{"formula": "Al3AsSb2", "sg": "Imm2", "xc": "GGA-PBEsol", "bulk modulus [GPa]": 59}
{"formula": "TaNbPd2", "sg": "P4/mmm", "xc": "PET-OMat-S (machine-learned potential)", "bulk modulus [GPa]": 191}